Simulation summary

r2SCAN ΔSCF gives an In atom (with a share of the trapped electrons; neighbours O at 2.20, 2.28, 2.29 and 2.31 Å; nearest metal Zn at 2.73 Å; 1.7 Å from the defect) at an O vacancy with one H 3.4 Å away (charge -1; as H on metal; the missing O was bonded to 3 In and 1 Zn; the metals nearest to the vacant site are In at 1.7 Å, Zn at 2.0 Å, Zn at 2.2 Å, Zn at 2.7 Å and Zn at 3.0 Å) in non-crystalline In-Zn oxide of metal composition In:Zn = 1:3 (remark: not checked against measurements; a learned potential made the glass; it may ionize in a larger cell; metals trap two of the electrons, and in HSE06 such forms are almost never as stable as charge +1; without the cell's charged background, about 0.2 eV higher per unit of positive charge) a ΔEB(In 3d) with respect to the pristine-film In average of -0.30 eV.

HSE06 ΔSCF on r2SCAN geometries gives an In atom (neighbours O at 2.08, 2.15, 2.16, 2.23 and 2.30 Å; H at 1.97 Å; nearest metal Ga at 3.06 Å; 1.97 Å from the defect) at an O vacancy holding one H (charge +1; as H on metal; the missing O was bonded to 3 In; nearest metals In at 2.0 Å, In at 2.1 Å, In at 2.3 Å, Zn at 2.8 Å and Ga at 3.3 Å) in In-Ga-Zn oxide (amorphous, 3:1:1 metal atomic ratio) (remark: not checked against measurements; a learned potential made the glass; includes a lasting rearrangement of the glass; without the cell's charged background, about 0.2 eV higher per unit of positive charge) a ΔEB(In 3d) with respect to the pristine-film In average of -0.05 eV.

HSE06 ΔSCF on r2SCAN geometries predicts that an In atom (neighbours O at 2.10, 2.13, 2.13 and 2.16 Å; H at 1.89 Å; nearest metal In at 3.25 Å; 1.89 Å from the defect) at an O vacancy holding one H (charge -1; as H on metal; the missing O was bonded to 3 In; nearest metals In at 1.8 Å, In at 2.3 Å, In at 2.5 Å, Zn at 2.9 Å and Ga at 3.0 Å) in In-Ga-Zn oxide (amorphous, 2:3:1 metal atomic ratio) (remark: not checked against measurements; a learned potential made the glass; metals trap two of the electrons, and in HSE06 such forms are almost never as stable as charge +1; without the cell's charged background, about 0.2 eV higher per unit of positive charge) has a ΔEB(In 3d) with respect to the pristine-film In average of 0.29 eV.

HSE06 ΔSCF on r2SCAN geometries predicts that an In atom (neighbours O at 2.10, 2.15, 2.17, 2.20, 2.23 and 2.24 Å; nearest metal Zn at 3.04 Å) in In-Ga-Zn oxide (amorphous, 2:1:2 metal atomic ratio) (pristine, quenched model 5) (remark: not checked against measurements; a learned potential made the glass) has a ΔEB(In 3d) with respect to the pristine-film In average of -0.20 eV.

LAK ΔSCF on r2SCAN geometries predicts that the nearest metal to an H on metal at an O vacancy holding one H (charge -1; with two electrons trapped on metals) in amorphous In-Ga-Zn oxide (In:Ga:Zn = 2:1:3) (remark: not checked against measurements; a learned potential made the glass; without the cell's charged background, about 0.2 eV higher per unit of positive charge; most sites may ionize in a larger cell; some sites aren't minima in HSE06; some sites include a lasting rearrangement of the glass; most sites are probably less stable than at charge +1) has a relative In 3d binding energy (In mean in the defect-free film set to zero), mean across the 3 sites with 4 O + 1 H coordination of -0.05 eV, a relative In 3d binding energy (In mean in the defect-free film set to zero), mean across the 5 sites with 5 O + 1 H coordination of -0.22 eV, a Zn 2p BE shift vs. the defect-free film's Zn mean (average of 11 Zn sites) of 0.18 eV, a Zn 2p binding energy minus its mean value in the defect-free film (minimum over 11 Zn sites) of -0.18 eV, a Zn 2p core-level binding energy shift relative to the Zn average in the defect-free film (maximum over 11 sites where the atom is Zn) of 0.61 eV and a relative Zn 2p binding energy (Zn mean in the defect-free film set to zero), mean across the 8 sites with 3 O + 1 H coordination of 0.27 eV.

r2SCAN ΔSCF on HSE06 geometries predicts that an In atom (bonded to 6 O at 2.11 to 2.48 Å; 3.6 Å from the defect's centre; 0.3 Å into the amorphous InGaZnO4 from the interface) at an O vacancy with added H (charge +3; 0.6 Å into the amorphous InGaZnO4 from the interface) in a stack of amorphous SiO2 on amorphous InGaZnO4 (model 2) (remark: atoms' shifts narrowly missed their lab check; one small model of the interface; includes a wider rearrangement of the stack; atoms move off their sites; the passivant doesn't stay bonded at the defect) has an In 3d core-level shift (CLS) referenced to the same atom in the defect-free cell of 1.14 eV.

r2SCAN ΔSCF predicts that an In atom (neighbours O at 2.01, 2.12, 2.13, 2.23 and 2.27 Å; nearest metal Ga at 3.37 Å; 2.29 Å from the defect) at an O vacancy (charge +2; the missing O was bonded to 3 In and 1 Ga; nearest metals In at 2.1 Å, Ga at 2.2 Å, In at 2.3 Å, In at 2.6 Å and Ga at 3.4 Å) in non-crystalline In-Ga oxide of metal composition In:Ga = 1:1 (remark: not checked against measurements; a learned potential made the glass; without the cell's charged background, about 0.2 eV higher per unit of positive charge) has a ΔEB(In 3d) with respect to the pristine-film In average of 0.31 eV.

r2SCAN ΔSCF gives an In atom (neighbours O at 2.07, 2.09, 2.27 and 2.31 Å; H at 1.80 Å; nearest metal In at 3.09 Å; 1.8 Å from the defect) at interstitial H (charge -1; as H on metal; nearest metals In at 1.8 Å, In at 2.0 Å, Ga at 2.9 Å, In at 3.1 Å and In at 3.3 Å) in amorphous In-Ga oxide (In:Ga = 3:1) (remark: not checked against measurements; a learned potential made the glass; usually not the lowest form at this charge; without the cell's charged background, about 0.2 eV higher per unit of positive charge) a ΔEB(In 3d) with respect to the pristine-film In average of 0.22 eV.

HSE06 ΔSCF on r2SCAN geometries gives an In atom (neighbours O at 2.03, 2.03, 2.16, 2.21 and 2.30 Å; nearest metal In at 3.11 Å; 2.54 Å from the defect) at interstitial H (charge +1; as a hydroxyl; nearest metals In at 2.5 Å, In at 2.6 Å, In at 2.7 Å, In at 2.8 Å and Zn at 2.9 Å) in non-crystalline In-Zn oxide of metal composition In:Zn = 5:1 (remark: not checked against measurements; a learned potential made the glass; without the cell's charged background, about 0.2 eV higher per unit of positive charge) a ΔEB(In 3d) with respect to the pristine-film In average of 0.40 eV.

r2SCAN ΔSCF gives an In atom (with a share of the trapped electrons; neighbours O at 2.10, 2.17, 2.20, 2.24 and 2.32 Å; nearest metal In at 2.86 Å; 1.98 Å from the defect) at an O vacancy with one H 2.6 Å away (charge -1; as H on metal; the missing O was bonded to 2 In and 2 Zn; the metals nearest to the vacant site are In at 1.6 Å, In at 2.0 Å, Zn at 2.2 Å, Zn at 2.3 Å and Ga at 3.4 Å) in underdense amorphous InGaZnO4 of density 5.24 g/cm³ (remark: not checked against measurements; a learned potential made the glass; metals trap two of the electrons, and in HSE06 such forms are almost never as stable as charge +1; without the cell's charged background, about 0.2 eV higher per unit of positive charge) a ΔEB(In 3d) with respect to the pristine-film In average of -0.68 eV.

r2SCAN ΔSCF predicts that an In atom (with a share of the trapped electrons; neighbours O at 2.18, 2.21, 2.25 and 2.56 Å; nearest metal In at 3.06 Å; 3.71 Å from the defect) at interstitial H (charge -1; as a hydroxyl; nearest metals Ga at 2.4 Å, In at 2.8 Å, Ga at 2.9 Å, Ga at 3.1 Å and Ga at 3.4 Å) in non-crystalline In-Ga oxide of metal composition In:Ga = 1:2 (remark: not checked against measurements; a learned potential made the glass; metals trap two of the electrons, and in HSE06 such forms are almost never as stable as charge +1; without the cell's charged background, about 0.2 eV higher per unit of positive charge) has a ΔEB(In 3d) with respect to the pristine-film In average of -0.45 eV.

PBEsol ΔSCF on HSE06 geometries gives an In atom (bonded to 4 O at 2.11 to 2.21 Å; 2.6 Å from the defect's centre; 0.4 Å into the amorphous Al2O3 from the interface) at an O vacancy with added 2 F (charge 0; 2.3 Å into the amorphous Al2O3 from the interface) in a stack of bilayer of a-Al2O3 on top of a-InGaZnO4 (remark: atoms' shifts narrowly missed their lab check; one small model of the interface; the band offset between the layers probably has the wrong sign) an In 3d binding energy shift relative to the average inside the defect-free amorphous InGaZnO4 of 0.60 eV, an In 3d initial-state shift with respect to the average binding energy in the interior of the amorphous InGaZnO4 without the defect of 0.48 eV and a final-state shift ΔEFS(In 3d) vs. the mean line inside a-InGaZnO4 without the defect of 0.12 eV.

HSE06 ΔSCF on r2SCAN geometries gives the nearest metal to an H on metal at an O vacancy holding two H (charge 0) in non-crystalline In-Ga oxide of metal composition In:Ga = 2:1 (remark: not checked against measurements; a learned potential made the glass; some sites aren't minima in HSE06; some sites include a lasting rearrangement of the glass) an In 3d BE shift vs. the defect-free film's In mean (average of 7 In sites) of 0.03 eV, an In 3d binding energy minus its mean value in the defect-free film (minimum over 7 In sites) of -0.22 eV, an In 3d core-level binding energy shift relative to the In average in the defect-free film (maximum over 7 sites where the atom is In) of 0.43 eV, a 1σ spread of the In 3d core-level binding-energy shift over 7 sites where that atom is In of 0.24 eV, a relative In 3d binding energy (In mean in the defect-free film set to zero), mean across the 3 sites with 4 O + 1 H coordination of -0.13 eV and a relative In 3d binding energy (In mean in the defect-free film set to zero), mean across the 4 sites with 5 O + 1 H coordination of 0.15 eV.

r2SCAN ΔSCF predicts that an In atom (with a share of the trapped electrons; neighbours O at 2.16, 2.21 and 2.48 Å; nearest metal In at 2.97 Å; 3.63 Å from the defect) at an O vacancy holding one H (charge -1; as H on metal; the missing O was bonded to 1 In, 2 Ga and 1 Zn; nearest metals Ga at 1.8 Å, Ga at 2.2 Å, In at 2.5 Å, Ga at 3.0 Å and Zn at 3.2 Å) in In-Ga-Zn oxide (amorphous, 3:2:1 metal atomic ratio) (remark: not checked against measurements; a learned potential made the glass; it may ionize in a larger cell; metals trap two of the electrons, and in HSE06 such forms are almost never as stable as charge +1; includes a lasting rearrangement of the glass; without the cell's charged background, about 0.2 eV higher per unit of positive charge) has a ΔEB(In 3d) with respect to the pristine-film In average of -0.07 eV.